HfCoIr2Si4 (Pm) (+3% biaxial strain in the (001) plane) was studied in PBEsol, where its DOS within ~0.2 eV of E_F equals 0.341 states/eV per atom, its energy difference ΔE with respect to the unstrained lattice equals 22.31 meV per atom and its mean biaxial stress (tension positive) equals 7.637 GPa.